First-principles data

[PBEsol ΔSCF on HSE06 geometries] amorphous HfO2 on amorphous InGaZnO4, Hf atom (bonded to 6 O at 1.98 to 2.34 Å; 2.3 Å from the defect's centre; 0.8 Å into the amorphous HfO2 from the interface) at an O vacancy (charge 0; 1.9 Å into the amorphous HfO2 from the interface) in a stack (remark: atoms' shifts narrowly missed their lab check; one small model of the interface; includes a wider rearrangement of the stack; atoms move off their sites; the carrier is trapped on other atoms nearby; the frozen core made Hf's shifts 21% too large in test molecules): core-level Hf 4f binding-energy shift (relative to the mean line inside the amorphous HfO2 without the defect) = -0.39 eV, initial-state part of the Hf 4f shift (relative to the mean line inside the amorphous HfO2 without the defect) = -0.39 eV, final-state (screening) part of the Hf 4f shift (relative to the mean line inside the amorphous HfO2 without the defect) = 0.00 eV
[LAK on r2SCAN geometries] amorphous indium-gallium oxide (1:1 In:Ga), O atom (bonded to 2 In and 2 Ga; to 1 In and 2 Ga without the defect; 2.81 Å from the defect) at an O vacancy (charge +2; the missing O was bonded to 1 In and 2 Ga; nearest metals Ga at 1.8 Å, Ga at 2.3 Å, In at 2.5 Å, In at 3.1 Å and In at 3.4 Å) (remark: such values missed their lab check; a learned potential made the glass): quadrupole coupling C_Q of ¹⁷O = -2.14 MHz
[r2SCAN+rVV10 on rescaled rev-vdW-DF2 geometries] Pd(111) with subsurface interstitial H, most stable subsurface site at depths of 2.15 to 4.3 Å, 1.7 H per nm²: absorption energy (H taken from gaseous ½ H2, negative if exothermic) = -0.10 eV
[DFT (PBEsol)] hydroxylated (101) face of α-cristobalite SiO2 with 4.9 OH nm⁻² present as single silanols, band of the antisymmetric deformation of CH3 bonded to Al (4 modes per cell) at the reacting site after the step Hf-O-H* + AlMe3 → Hf-O-AlMe2* + CH4 (earlier: HfCl4 binds at O-H and loses Cl as HCl, then H2O replaces the grafted group's Cl with OH, releasing HCl (three times)), in-plane cell area of 1.6 nm² (remark: not checked against measurements; the product may have lower forms; rough, from few k-points): infrared intensity (per cell, summed over both in-plane directions) = 2.8 km/mol
[DFT (r2SCAN)] rhombohedral lanthanum aluminate, nickel dopant on an aluminum site, minimum-energy configuration at every charge state (remark: rough, as the host's stress is far from linear; the supercell may bias an open shell's anisotropy; not checked against measurements): lowest principal value of the elastic dipole (positive if it expands the crystal) (charge -1, Fermi level at the valence band top) = 7.9 eV, middle principal value of the elastic dipole (positive if it expands the crystal) (charge -1, Fermi level at the valence band top) = 9.3 eV, highest principal value of the elastic dipole (positive if it expands the crystal) (charge -1, Fermi level at the valence band top) = 9.3 eV
[DFT-LDA] P-doped wurtzite Al0.75Sc0.25N (2.08% anion substitution), stress-free, single Al36Sc12PN47 special quasirandom structure, lowest-barrier path found without constraints for polarization reversal in 48 formula units (remark: not checked against measurements): switching barrier = 68.3 meV per formula unit
[DFT (r2SCAN)] BP (F-43m) with S replacing 1.56% of the P atoms (6.7×10²⁰ cm⁻³), without spin-orbit coupling, periodic arrangement of neutral dopant atoms, undoped bulk r2SCAN cell dimensions (remark: not checked against measurements): number of free electrons per dopant = 1
[LAK on r2SCAN geometries] In2O3 in the amorphous state, O atom (bonded to 4 In; 2.70 Å from the defect) at an O vacancy (charge 0; the missing O was bonded to 4 In; nearest metals In at 1.9 Å, In at 2.0 Å, In at 2.4 Å, In at 2.5 Å and In at 3.6 Å) (remark: such values missed their lab check; a learned potential made the glass; it may ionize in a larger cell): quadrupole coupling C_Q of ¹⁷O = -1.94 MHz
[HISS] V_O defect in the interface region of GeO2 on Ge(001), 1.9 Å into the amorphous GeO2 from interface 1, total charge 0, reaction: Ge-Ge + H2O → Ge-OH + H-Ge (remark: one path at one site in one model; may include a change elsewhere in the stack; more than one step, with one saddle converged; not checked against measurements): energy of the transition state relative to the neutral site alone and H2O in the gas = 1.75 eV
[DFT (r2SCAN)] amorphous indium-gallium oxide (1:5 In:Ga), Ga atom (bonded to 4 O; 3.07 Å from the defect) at an O vacancy (charge +2; the missing O was bonded to 3 Ga; nearest metals Ga at 2.2 Å, Ga at 2.6 Å, Ga at 2.9 Å, Ga at 3.1 Å and Ga at 3.1 Å) (remark: such values missed their lab check; a learned potential made the glass): quadrupole coupling C_Q of ⁷¹Ga = -18.0 MHz, field-gradient asymmetry η = 0.30
[r2SCAN+rVV10] As2Se3 in the amorphous state, one H2O molecule, lowest-energy interstitial site of one cell, centre 2.62 Å from the nearest pristine host atom, shortest contact with the host H···Se 2.44 Å, static configuration (remark: a learned potential made the glass): Bader charge of the molecule = -0.06 e, longest bond length in the molecule = 0.977 Å, largest displacement of an atom of the glass = 0.37 Å, strain energy of the glass = 0.09 eV
[RPBE-D3//r2SCAN+rVV10] XeF2(ads) on freestanding ML-WS2, associative (non-dissociative) adsorption at 0.72 nm⁻² (remark: not checked against measurements): adsorption energy (negative if bound) = -0.26 eV
[r2SCAN on r2SCAN+rVV10 geometries] bare 4H-SiC(11-20), surface C atom (bonded to 3 Si, and to In of the adsorbate; level with the adsorbate-free surface's top heavy atom) beside reacted InMe3 (split into CH3In (on C and Si), CH3 (on Si) and CH3 (on C)), coverage 0.93 per nm² (remark: other products may be lower): Bader charge of C (ground state) = -2.58 e, Bader charge of C (with the core hole, counting its charge) = -2.28 e
[RPBE on r2SCAN geometries] niobium diboride (NbB2) (space group P6/mmm, No. 191), Si_i diffusion (remark: not checked against measurements): migration barrier (within the (001) plane) = 3.36 eV, upper bound on the migration barrier (in all three dimensions) = 3.37 eV, solution energy at the highest saddle (against bulk Si) = 10.80 eV, energy of the true interstitial above the lowest form, where it takes a host atom's site = 2.88 eV, migration barrier as a true interstitial, never resting on a host atom's site = 0.48 eV
[PBEsol ΔSCF on r2SCAN+rVV10 geometries] bare GaN(10-10), surface Ga atom (bonded to 3 N, and to C of the adsorbate; 0.1 Å above the adsorbate-free surface's top heavy atom) beside intact adsorbed Pt(MeCp)Me3, coverage 1.01 per nm² (remark: its lab check passed, but had no case like this; partly dissociated, with a bond stretched by over 18%; its calibration, in a metal, may not carry over; at best metastable, as a reacted form is lower): core-level Ga 2p3/2 binding energy (from the vacuum level of the adsorbate-free surface, calibrated to one measured line) = 1121.31 eV
[r2SCAN+rVV10] clean Si(001)-2×1, band of the symmetric B-H stretch of BH2 bonded to Si and Sn (one mode per cell) at the reacting site after the step BH3(g) → BH2* + H* (at the two atoms of one dimer (bare Si and bare Sn)), 2.4 nm² cell (remark: the product may have lower forms): harmonic wavenumber = 2495 cm-1, anharmonic wavenumber (Morse estimate) = 2392 cm-1, harmonic wavenumber with D in place of H = 1800 cm-1
[r2SCAN+rVV10] Mg4 cluster on Ir(111), most stable configuration found, no reaction with the surface (remark: this method missed its lab check): binding energy per atom against isolated adatoms (positive if bound) = -0.13 eV, energy to detach one atom as an isolated adatom = -0.28 eV, energy per atom relative to the bulk metal = -1.05 eV, binding energy per atom against free atoms (positive if bound) = 2.86 eV, energy to split into adsorbed clusters of 2 and 2 atoms = -0.14 eV
[ωB97M-V/SMD//B3LYP-D4] aqueous-phase Al–O bond breaking by the HF2⁻ anion in aluminum silicate modeled by the Al(OH)2(H2O)-OSi(OH)3 cluster, 3 additional explicit water molecules, 1 M etchant, pathway in which the metal first binds the incoming group (remark: this method missed its lab check; includes the metal's uptake of water; the metal may hold too few waters; forms with a further bridge, which can be much lower, were left out): electronic energy of the reactant complex relative to the separated reactants = -113.5 kJ/mol
[HISS] N replacing O, plus added H, near the interface of an amorphous Al2O3 layer on amorphous InGaZnO4, 6.5 Å deep in a-InGaZnO4, measured from interface 1 (remark: one site in one model; the passivant doesn't stay bonded at the defect; not checked against measurements): binding energy (positive if bound) relative to a free H atom (charge 0 before and after) = 4.16 eV, binding energy (positive if bound) relative to a free H atom (Fermi level at the CBM of amorphous InGaZnO4) = 2.74 eV
[HISS] monoclinic HfO2 (space group P21/c), La on Hf's site next to interstitial Cu, net spin 1 μB at charge +1 and 0 μB at charge 0 (remark: one vibration describes it poorly; the host also self-traps holes; from an extrapolated curve; such barriers missed their lab check, and real ones can be far lower): classical capture barrier from the configuration-coordinate curves (hole capture at charge 0) = 0.50 eV
[r2SCAN+rVV10] bare Co(0001), surface Co atom (bonded to H and 9 Co, and to Si of the adsorbate; 0.1 Å above the adsorbate-free surface's top heavy atom; one of 6 alike) beside intact adsorbed trisilylamine, coverage 1.19 per nm² (remark: at best metastable, as a reacted form is lower): bond length Co-H = 1.59 Å, shortest bond length Co-Co = 2.40 Å, longest bond length Co-Co = 2.53 Å, bond length Co-Si (to the adsorbate) = 2.30 Å
[HSE06 ΔSCF on r2SCAN+rVV10 geometries] hydroxylated monoclinic ZrO2(-111), with 4.5 bridging OH per nm², surface Zr atom (bonded to 6 O, and to Cl of the adsorbate; 1.7 Å below the adsorbate-free surface's top heavy atom) beside reacted HfCp2Cl2 (split into C10H10ClHf (on O) and Cl (on Zr)), coverage 0.75 per nm² (remark: its lab check passed, but had no case like this; other products may be lower; less sure for a transition metal in a compound): core-level Zr 3d5/2 binding-energy shift (relative to the substrate's own line) = 0.11 eV
[r2SCAN with HSE06 band edges] ordered Mg0.25Zn0.75Se (space group P-43m, No. 215), copper dopant on a zinc site, ordered alloy (remark: this method missed its lab check on levels): zero phonon line (electron capture at charge 0) = 1.65 eV, relaxation energy (electron capture at charge 0) = 0.22 eV, mean phonon energy (electron capture at charge 0) = 25 meV, lower bound on the Huang Rhys factor (electron capture at charge 0) = 8.8, classical barrier to nonradiative capture (electron capture at charge 0) = 2.34 eV, emission width at 300 K (electron capture at charge 0) = 0.26 eV
[optB88-vdW//rev-vdW-DF2] surface reaction Hf(NH)I4_ads → HfI4_ads + NH_ads at the Hf/N-terminated (100) surface of HfN (remark: this method puts whole depositions too far uphill): reaction energy (each species adsorbed separately) = 0.77 eV
[transition-state theory with Eckart tunneling on ωB97M-V//ωB97X-D3(BJ)] the gas-phase ligand exchange Mo(CH3)3Cl2 + Al(CH3)3 → Mo(CH3)4Cl + Al(CH3)2Cl (remark: not checked against measurements; a lower saddle may exist; overstated, as the saddle lies below the reactants): log10 of the reaction probability per collision (100 °C, high-pressure limit) = -5.0, log10 of the reaction probability per collision (200 °C, high-pressure limit) = -5.1, log10 of the reaction probability per collision (300 °C, high-pressure limit) = -5.2, log10 of the reaction probability per collision (400 °C, high-pressure limit) = -5.2
[rev-vdW-DF2] unmodified nickel (111), ordered monolayer of the amine C4H11N (R-NH2 → RNH2*, R = butyl), surface density 5.5 molecules per nm², 2 in each cell (remark: not checked against measurements): reaction energy per molecule (from the uncoated surface and the gas, negative if favourable) = -1.01 eV, reaction energy per area (from the uncoated surface and the gas, negative if favourable) = -5.5 eV/nm², work function of the uncoated surface = 5.37 eV
[r2SCAN ΔSCF on r2SCAN+rVV10 geometries] NiSi(010) (clean surface, Pnma indexing, b = shortest axis), O atom (bonded to C and Si, and to Ni of the surface) of intact adsorbed Si(OEt)4, adsorbed at an areal density of 0.44/nm² (remark: not checked against measurements; the thin slab distorts; the surface is metastable, as it has a lower form): core-level O 1s binding-energy shift (relative to O bonded to C and Si in gaseous Si(OEt)4, after adding the adsorbate-free surface's work function) = 0.56 eV, initial-state part of the O 1s shift (relative to O bonded to C and Si in gaseous Si(OEt)4, after adding the adsorbate-free surface's work function) = 2.66 eV, final-state (screening) part of the O 1s shift (relative to O bonded to C and Si in gaseous Si(OEt)4, after adding the adsorbate-free surface's work function) = -2.10 eV
[hybrid DFT (HSE06)] hexagonal La2O3 (space group P-3m1), Si on La's site next to Y on La's site, charge 0, spin 1/2, about Cs symmetry, nucleus: Si with 4 O at 1.64 to 1.68 Å, 1 Y at 3.19 Å and 2 La at 3.24 Å, part of the defect, 3.19 Å from the atom with the most spin (remark: this charge is never the stable one): net spin on the atom (in its Voronoi cell) = 0.004 electrons, net s spin on the atom (in its PAW sphere) = 0.002 electrons, net p spin on the atom (in its PAW sphere) = 0.001 electrons, net d spin on the atom (in its PAW sphere) = 0.001 electrons
[rev-vdW-DF2] the reaction CH2C* → CH2* + C* on Co/Si-terminated CoSi2(110) (remark: this method missed its lab check): activation barrier from the adsorbed reactant = 1.52 eV
[PW6B95-D3(BJ)//ωB97X-D3(BJ) (ωB97X-V for some structures)] addition reaction MoO2(acac)2 + CH3OH → MoO(CH3O)(acac)2(OH) in the gas phase, acac: acetylacetonate (remark: not checked against measurements): reaction enthalpy at 298 K = 11.7 kJ/mol
[r2SCAN on HSE06 geometries] zinc-blende SiGe (space group F-43m), Nb on Si's site, an ordered alloy, charge 0, spin 1/2, about D2d symmetry, nucleus: Ge with 3 Si at 2.39 to 2.40 Å and 1 Nb at 2.54 Å, 2.54 Å from the atom with the most spin, mean of 4 alike (remark: the isotropic part lacks core polarization): isotropic ⁷³Ge hyperfine coupling a = 12.6 MHz, axial ⁷³Ge hyperfine coupling b (A∥ = a + 2b) = 0.70 MHz
[hybrid DFT (HSE06)] hafnium silicate (HfSiO4) (space group I41/amd, No. 141), cobalt dopant on a hafnium site, charge 0, spin 5/2, about Cs symmetry, nucleus: O with 1 Si at 1.63 Å, 1 Co at 2.08 Å and 1 Hf at 2.25 Å, 2.08 Å from the atom with the most spin, mean of 2 alike: isotropic ¹⁷O hyperfine coupling a = -16.7 MHz, axial ¹⁷O hyperfine coupling b (A∥ = a + 2b) = -2.58 MHz, quadrupole coupling eQVzz/h of ¹⁷O = -3.99 MHz, field-gradient asymmetry η = 0.84, net spin on the atom (in its Voronoi cell) = 0.103 electrons, net s spin on the atom (in its PAW sphere) = 0.010 electrons